DFT results

formula  case  functional  remark  result
(111) surface of silicon with one H atop every top-layer Si atom  etch step (*Si)SiH(OH)2 + H2O(g) → *SiH + SiH(OH)3(g) (H2O breaking the last Si-Si back bond), 1.15 nm² supercell  transition-state theory on HSE06-D3(BJ)//r2SCAN+rVV10  r2SCAN+rVV10 missed its lab check on barriers  lg(r/s⁻¹) per free surface site at 25 °C, starting from the gas at a pressure of 1 Torr -13.7; lg(r/s⁻¹) per free surface site at 250 °C, starting from the gas at a pressure of 1 Torr -7.0; lg(r/s⁻¹) per free surface site at 600 °C, starting from the gas at a pressure of 1 Torr -3.3; lg(k/s⁻¹) at 25 °C, reactant already adsorbed -9.3; lg(k/s⁻¹) at 250 °C, reactant already adsorbed -0.1; lg(k/s⁻¹) at 600 °C, reactant already adsorbed 4.8
α-cristobalite SiO2(101) with 4.9 single Si-OH groups per nm²  etch step (*O)2SiF2 + HCl(g) → (*O)SiClF2 + *OH (HCl breaking the Si-O back bond; once the site has reacted with 1 HF), 1.63 nm² supercell  transition-state theory on ωB97M-V//r2SCAN+rVV10  r2SCAN+rVV10 missed its lab check on barriers  lg(r/s⁻¹) per free surface site at 25 °C, starting from the gas at a pressure of 1 Torr -19.3; lg(r/s⁻¹) per free surface site at 250 °C, starting from the gas at a pressure of 1 Torr -10.1; lg(r/s⁻¹) per free surface site at 600 °C, starting from the gas at a pressure of 1 Torr -5.1; lg(k/s⁻¹) at 25 °C, reactant already adsorbed -16.3; lg(k/s⁻¹) at 250 °C, reactant already adsorbed -4.2; lg(k/s⁻¹) at 600 °C, reactant already adsorbed 2.2
Si0.5Ge0.5(100), with OH on each dimer's Si and H on its Ge, on alternate sides of the row  reaction O-H* + MoO2Cl2 → O-MoO2Cl* + HCl (first ligand exchange), 1.22 nm² cell  transition-state theory on RPBE//r2SCAN+rVV10  r2SCAN+rVV10 missed its lab check on barriers; one random arrangement of the alloy  log rate (base 10, s⁻¹ per free site) with the gas at 1 Torr as the initial state, at 100 °C -9.7; log rate (base 10, s⁻¹ per free site) with the gas at 1 Torr as the initial state, at 200 °C -7.6; log rate (base 10, s⁻¹ per free site) with the gas at 1 Torr as the initial state, at 300 °C -6.2; log rate (base 10, s⁻¹ per free site) with the gas at 1 Torr as the initial state, at 400 °C -5.2